{"compound": "MgPbO2", "space_group": "P4mm", "system": "sheet, 2 layers", "method": "DFT (LDA)", "remark": "doubtful", "electron affinity χ [eV]": 2.58}
{"compound": "In2SeS", "space_group": "R3m", "system": "sheet, 4 layers", "method": "HSE06@PBE", "remark": "doubtful", "electron affinity χ [eV]": 5.03}
{"compound": "monoclinic CoGe", "space_group": "C2/m", "system": "(110) surface, 3.6 Å film", "method": "RPBE", "average DOS within approximately ±0.2 eV of the Fermi level [states/eV per atom]": 0.934}
{"compound": "Ge₃CSi₆", "space_group": "Cm, No. 8", "method": "DFT-PBEsol", "E_form [eV/atom]": 0.17}